DFT results

Task: estimate the PBEsol result for the titanium tantalum niobium carbide Ti2Ta3Nb3C4 [P3m1] (under uniaxial strain of -1.5% in the [0001] direction) (remark: doubtful).
Answer: density of states N(E) averaged over approximately E_F ± 0.4 eV 0.579 states/eV per atom

Task: estimate the PBEsol result for the strontium hafnium titanium oxide Sr2HfTiO6 [Pmm2] (+3% equibiaxial strain in (001)).
Answer: volume 13.5 Å³/atom

Task: estimate the rev-vdW-DF2 result for SnTaS2Se2 [P3m1].
Answer: volume 22.4 Å³/atom

Task: estimate the r²SCAN result for Ti5SiN8 [F-43m] (+2% equibiaxial strain in (001)).
Answer: ρ_calc 4.234 g/cc, average nearest-neighbor distance 1.917 Å, shortest Ti–neighbor distance in the first coordination shell 1.939 Å, distance from titanium to the furthest atom in its first coordination sphere 2.132 Å and relative change in the (001) interplanar spacing -1.838 %

Q: What does PBE give for YNi2Al3 [P6/mmm] (-4.5% biaxial strain in the (11-20) plane, other dimensions held) (remark: doubtful: the average over energy may be far from the value at the Fermi level itself, and can even change the other way)?
A: The density of states N(E) averaged over approximately E_F ± 0.4 eV is 0.456 states/eV per atom.

Task: estimate the PBEsol result for ordered Si0.5Ge0.5 [R-3m] (+1% equibiaxial strain in (0001)).
Answer: volume 21.8 Å³/atom

Q: What does MACE-MPA-0 (machine-learned potential) give for the scandium cobalt germanide ScCo6Ge6 [P6/mmm]?
A: The volume is 13.3 Å³/atom.

Task: estimate the LDA result for ordered PtGe0.25Si0.75 [Pm] (under uniaxial strain of +2% in the [100] direction).
Answer: density of states N(E) averaged over approximately E_F ± 0.2 eV 0.242 states/eV per atom, strain energy 2.889 meV per atom and axial stress under uniaxial loading (tensile positive) 2.897 GPa

Q: What does r²SCAN give for the platinum telluride PtTe [R-3m]?
A: The density of states N(E) averaged over approximately E_F ± 0.2 eV is 0.438 states/eV per atom and the Fermi-surface average of v_F is 8.561 10⁵ m/s.

Task: estimate the LDA result for chromium diselenide [P63/mmc] (-1% equibiaxial strain in (0001)).
Answer: volume 17.7 Å³/atom

Task: estimate the PET-OMAD-S (machine-learned potential) result for hexagonal close-packed elemental ruthenium (+1.5% equibiaxial strain in (10-10), other strain components zero).
Answer: strain energy 14.15 meV per atom and ⟨σ_∥⟩ (tension positive) 11.05 GPa

Measurements on SrTiO3 (cubic perovskite, Pm-3m) find a band gap of 3.25 eV.
Q: What does HSE06 give for SrTiO3 [Amm2]?
A: The calculated E_g is 3.50 eV.